When an O_i center in monoclinic HfO2 (total magnetization (μB): 1 for q = -1, 0 for q = -2) is calculated with r2SCAN (remark: one charge is never the lowest (negative U); such energies were too low in their lab check), the Eem for electron capture at q = -1 (vertical, if radiative) is 1.46 eV.
When an As_i center in Si (total magnetization (μB): 1 for q = 0, 0 for q = -1) is calculated with r2SCAN (remark: such energies were too low in their lab check), the Eem for electron capture at q = 0 (vertical, if radiative) is 0.14 eV, the vertical photoionization energy for electron emission from charge state -1 is 0.35 eV, the vertical transition energy for radiative hole capture, initial charge state -1 is 0.42 eV and the E_opt (vertical), hole photoionization to the valence band from charge 0 is 0.63 eV.
When an Ag_Si center in β-Si3N4 in No. 176 (total magnetization (μB): 3 for q = 0, 2 for q = -1) is calculated with HSE06 (remark: such energies were too low in their lab check), the Eem for electron capture at q = 0 (vertical, if radiative) is 4.22 eV, the vertical photoionization energy for electron emission from charge state -1 is 5.39 eV, the vertical transition energy for radiative hole capture, initial charge state -1 is 0.37 eV and the E_opt (vertical), hole photoionization to the valence band from charge 0 is 1.55 eV.
We ran DD-r2SCAN on a Be_Si center in 4H-SiC (Si(h) site, total magnetization 2 μ_B (q = 0) and 1 μ_B (q = -1)) (remark: the spin is unsure; such values missed their lab check) and found that its Eem for electron capture at q = 0 (vertical, if radiative) is 2.46 eV and its E_opt (vertical), hole photoionization to the valence band from charge 0 is 1.04 eV.